Formula; Space group; Method; Result
Sr2Ta2O7; Cmcm; r²SCAN; "depth of the self-trapped electron's level 0.94 eV; electron self-trapping energy 0.13 eV; self-trapping energy of an electron on a metal or metalloid 0.13 eV"
Li3TaO4; P2/c; r²SCAN; "depth of the self-trapped electron's level 2.38 eV; electron self-trapping energy 0.98 eV"
MgCdTi2O6; R3; r²SCAN; "depth of the self-trapped electron's level 1.33 eV; electron self-trapping energy 0.54 eV; self-trapping energy of an electron on a metal or metalloid 0.54 eV"
Na5UO2(HSO4)(SO4)3·H2O; P-1; r2SCAN+rVV10; "depth of the self-trapped electron's level 1.95 eV; electron self-trapping energy 1.00 eV"